| compound | symmetry | case | method | result |
|---|---|---|---|---|
| Ta2Co | I4/mcm | r2SCAN structure | LAK | product ρλ of resistivity and mean free path (constant mean free path, along a) 11.9 ×10⁻¹⁶ Ω m²; product ρλ of resistivity and mean free path (constant mean free path, along c) 12.6 ×10⁻¹⁶ Ω m²; product ρλ of resistivity and mean free path (constant mean free path, from the conductivity's mean over directions) 12.1 ×10⁻¹⁶ Ω m² |
| beta-gallia | C2/m | nitrogen in an interstitial position (Nᵢ), charge 0, spin 1/2, about C1 symmetry, nucleus: Ga with 6 O at 1.90 to 2.07 Å, 2.72 Å from the atom with the most spin | PBEsol on HSE06 geometries | quadrupole coupling eQVzz/h of ⁶⁹Ga -12.4 MHz; net spin on the atom (in its Voronoi cell) 0.014 electrons |